First-principles data

crystal; space group; case; functional; 300 K lattice-scattering resistivity in the basal plane [uOhm cm]; ρ_ph(300 K) along c [uOhm cm]; λ; 300 K electron mean free path [nm]
NiRhAl2; P3m1; at the lattice parameters of NiCuAl2; PBEsol; 10.73; 24.38; 0.308; 7.582